First-principles data

With ωB97M-V//ωB97X-D3(BJ), we obtain for the gas-phase ligand exchange TaI5 + Al(N(CH3)2)3 → Ta(N(CH3)2)I4 + Al(N(CH3)2)2I a κ_Eckart (highest TS, 100 °C) of 1, a κ_Eckart (highest TS, 200 °C) of 1, a κ_Eckart (highest TS, 300 °C) of 1 and a κ_Eckart (highest TS, 400 °C) of 1. With ωB97M-V//ωB97X-D3(BJ), we obtain for the gas-phase protolysis WH2Cp2 + (CH3)2NNH2 → WH(CH3N(CH3)NH)Cp2 + H2 a κ_Eckart (highest TS, 100 °C) of 1.2, a κ_Eckart (highest TS, 200 °C) of 1.1, a κ_Eckart (highest TS, 300 °C) of 1.1 and a κ_Eckart (highest TS, 400 °C) of 1. With ωB97M-V//ωB97X-D3(BJ), we obtain for the gas-phase insertion B(CH3)3 + GeH2 → CH3B(CH3)GeH2CH3 a κ_Eckart (highest TS, 100 °C) of 1, a κ_Eckart (highest TS, 200 °C) of 1, a κ_Eckart (highest TS, 300 °C) of 1 and a κ_Eckart (highest TS, 400 °C) of 1. Calculations on the gas-phase reaction TaI5 + H2O2 → Ta(OOH)I4 + HI with ωB97M-V//ωB97X-D3(BJ) yield a κ_Eckart (highest TS, 100 °C) of 1.6, a κ_Eckart (highest TS, 200 °C) of 1.4, a κ_Eckart (highest TS, 300 °C) of 1.2 and a κ_Eckart (highest TS, 400 °C) of 1.2. With ωB97M-V//ωB97X-D3(BJ), we obtain for the gas-phase abstraction Mo(PhMe)2 + H → Mo(cyclo[C(CH2)CHCHCHCHCH])(PhMe) + H2 a κ_Eckart (highest TS, 100 °C) of 4.5, a κ_Eckart (highest TS, 200 °C) of 2.4, a κ_Eckart (highest TS, 300 °C) of 1.8 and a κ_Eckart (highest TS, 400 °C) of 1.5. Calculations on the gas-phase oxidative addition Ir(Me-amd)(CO) + CH4 → IrH(Me-amd)(CH3)(CO) (Me-amd: N,N'-dimethylacetamidinate) with ωB97M-V//ωB97X-D3(BJ) yield a κ_Eckart (highest TS, 100 °C) of 1, a κ_Eckart (highest TS, 200 °C) of 1, a κ_Eckart (highest TS, 300 °C) of 1 and a κ_Eckart (highest TS, 400 °C) of 1. With ωB97M-V//ωB97X-D3(BJ), we obtain for the gas-phase formation of IrH(acac)(SH)(CO)2 from Ir(acac)(CO)2 and H2S via oxidative addition (acac: acetylacetonate) a κ_Eckart (highest TS, 100 °C) of 1.2, a κ_Eckart (highest TS, 200 °C) of 1.1, a κ_Eckart (highest TS, 300 °C) of 1.1 and a κ_Eckart (highest TS, 400 °C) of 1.1. With ωB97M-V//ωB97X-D3(BJ), we obtain for the gas-phase protolysis Ru(CH3)Cp(CO)2 + N2H4 → Ru(NH2NH)(CH3)(CO)2 + CpH a κ_Eckart (highest TS, 100 °C) of 1, a κ_Eckart (highest TS, 200 °C) of 1, a κ_Eckart (highest TS, 300 °C) of 1 and a κ_Eckart (highest TS, 400 °C) of 1. Calculations on the ligand-exchange reaction SiH(CH3)2(N(CH3)2) + AlH3 → SiH2(CH3)(N(CH3)2) + AlH2(CH3) in the gas phase with ωB97M-V//ωB97X-D3(BJ) yield a κ_Eckart (highest TS, 100 °C) of 1, a κ_Eckart (highest TS, 200 °C) of 1, a κ_Eckart (highest TS, 300 °C) of 1 and a κ_Eckart (highest TS, 400 °C) of 1. With ωB97M-V//ωB97X-D3(BJ), we obtain for the gas-phase oxidative addition RhH(CO)3 + Si2H6 → RhH(SiH3)2(CO)3 a κ_Eckart (highest TS, 100 °C) of 1, a κ_Eckart (highest TS, 200 °C) of 1, a κ_Eckart (highest TS, 300 °C) of 1 and a κ_Eckart (highest TS, 400 °C) of 1. With ωB97M-V//ωB97X-D3(BJ), we obtain for the gas-phase ligand exchange Ru(MeCp)2 + AlCl3 → Ru(MeCp)Cl + Al(MeCp)Cl2 a κ_Eckart (highest TS, 100 °C) of 1, a κ_Eckart (highest TS, 200 °C) of 1, a κ_Eckart (highest TS, 300 °C) of 1 and a κ_Eckart (highest TS, 400 °C) of 1. With ωB97M-V//ωB97X-D3(BJ), we obtain for the oxidative addition MoBr4(g) + CH4(g) → MoH(CH3)Br4(g) a κ_Eckart (singlet path, highest TS, 100 °C) of 1, a κ_Eckart (singlet path, highest TS, 200 °C) of 1, a κ_Eckart (singlet path, highest TS, 300 °C) of 1 and a κ_Eckart (singlet path, highest TS, 400 °C) of 1. Calculations on the gas-phase abstraction Sc(acac)3 + H → Sc(CH3C(O)CHC(CH2)O)(acac)2 + H2 (acac: acetylacetonate) with ωB97M-V//ωB97X-D3(BJ) yield a κ_Eckart (highest TS, 100 °C) of 4.7, a κ_Eckart (highest TS, 200 °C) of 2.5, a κ_Eckart (highest TS, 300 °C) of 1.9 and a κ_Eckart (highest TS, 400 °C) of 1.6. Calculations on the gas-phase reaction SiClF2CH3 + HF → SiClF3 + CH4 with ωB97M-V//ωB97X-D3(BJ) yield a κ_Eckart (highest TS, 100 °C) of 2, a κ_Eckart (highest TS, 200 °C) of 1.5, a κ_Eckart (highest TS, 300 °C) of 1.3 and a κ_Eckart (highest TS, 400 °C) of 1.2. With ωB97M-V//ωB97X-D3(BJ), we obtain for the gas-phase protolysis YCp3 + HCl → YCp2Cl + CpH a κ_Eckart (highest TS, 100 °C) of 1, a κ_Eckart (highest TS, 200 °C) of 1, a κ_Eckart (highest TS, 300 °C) of 1 and a κ_Eckart (highest TS, 400 °C) of 1. Calculations on the gas-phase abstraction Ti(CH3CH(CH3)O)4 + CH3 → Ti(CH3CH(CH3)O)3(CH3C(CH3)O) + CH4 with ωB97M-V//ωB97X-D3(BJ) yield a κ_Eckart (highest TS, 100 °C) of 3.6, a κ_Eckart (highest TS, 200 °C) of 2.2, a κ_Eckart (highest TS, 300 °C) of 1.7 and a κ_Eckart (highest TS, 400 °C) of 1.5. Calculations on the gas-phase abstraction reaction of O atoms with Sn(CH3)4 to give Sn(CH2)(CH3)3 and OH with ωB97M-V//ωB97X-D3(BJ) yield a κ_Eckart (highest TS, 100 °C) of 3.9, a κ_Eckart (highest TS, 200 °C) of 2.4, a κ_Eckart (highest TS, 300 °C) of 1.9 and a κ_Eckart (highest TS, 400 °C) of 1.6. With ωB97M-V//ωB97X-D3(BJ), we obtain for the gas-phase ligand exchange Sb(N(CH3)2)3 + SiH2Cl2 → Sb(N(CH3)2)2Cl + SiH2ClN(CH3)2 a κ_Eckart (highest TS, 100 °C) of 1, a κ_Eckart (highest TS, 200 °C) of 1, a κ_Eckart (highest TS, 300 °C) of 1 and a κ_Eckart (highest TS, 400 °C) of 1. Calculations on the gas-phase abstraction reaction of H atoms with Al(C2H5)3 to give Al(CH3CH)(C2H5)2 and H2 with ωB97M-V//ωB97X-D3(BJ) yield a κ_Eckart (highest TS, 100 °C) of 3, a κ_Eckart (highest TS, 200 °C) of 2, a κ_Eckart (highest TS, 300 °C) of 1.6 and a κ_Eckart (highest TS, 400 °C) of 1.4.